Calculated properties

## Co4Al3Fe (Im-3m)
DFT-PBE results
formation energy: -0.45 eV per atom

## InGa (R-3m)
revPBE results
formation energy: 0.04 eV per atom

## InGaSeTe (P4/mbm)
MACE-MPA-0 (machine-learned potential) results
formation energy: -0.42 eV per atom

## Ga3PAs2 (I-4m2)
PET-OMat-S (machine-learned potential) results
formation energy: -0.35 eV per atom

## Cd5SSe4 (R3m)
PET-OMat-S (machine-learned potential) results
formation energy: -0.62 eV per atom

## Co2NiPtGe2Si2 (I4mm)
MACE-MPA-0 (machine-learned potential) results
formation energy: -0.28 eV per atom

## Sn4SiC3 (P3m1)
DFT-r2SCAN results
remark: doubtful: it includes the strain energy of another functional's geometry
formation energy: 1.15 eV per atom

## Ba2PbTi3O9 (P4/mmm)
MACE-MPA-0+D3(BJ) (machine-learned potential) results
formation energy: -3.04 eV per atom

## NiRh2 (Immm)
MACE-MPA-0 (machine-learned potential) results
formation energy: 0.03 eV per atom

## TlInV4O9 (C2/m)
PBE+U results
formation energy: -2.17 eV per atom

## WMo3Se2Te6 (P-6m2)
rev-vdW-DF2 results
formation energy: -0.29 eV per atom

## Cd6S3Se2Te (Cm)
DFT-PBEsol results
formation energy: -0.54 eV per atom

## GaAlN2 (P3m1)
DFT-r2SCAN results
formation energy: -1.18 eV per atom

## Pb2HfSnO6 (Pmm2)
DFT-PBEsol results
formation energy: -2.07 eV per atom

## Sr2HfPbO6 (Pmm2)
DFT (LDA) results
remark: doubtful: it includes the strain energy of another functional's geometry
formation energy: -2.81 eV per atom

## Mo3ReS8 (Pmm2)
PBE+D3(BJ) results
formation energy: -0.87 eV per atom